| crystal | space group | system | functional | MLIP-BTE ⟨κ_lat⟩ at 300 K [W/m·K] | phonon thermal conductivity in the direction of highest conductivity at 300 K from Boltzmann transport calculations with an ML potential [W/m·K] | lattice contribution to the thermal conductivity at 300 K, minimized over direction (Boltzmann equation, ML interatomic potential) [W/m·K] | κ_L,max/κ_L,min at 300 K (MLIP, BTE) | MLIP-BTE average κ_lat at 300 K with no isotope scattering [W/m·K] | mode-averaged relative phonon linewidth ⟨Γ/ω⟩ (MLFF + BTE, 300 K) [%] |
|---|---|---|---|---|---|---|---|---|---|
| CsMnF3 | No. 221 | temperature: 300, grain: 50 | Boltzmann equation in PET-OMat, on a structure that the potential relaxed and DFT didn't | 2.53 | 2.53 | 2.53 | 1.00 | 2.53 | 4.98 |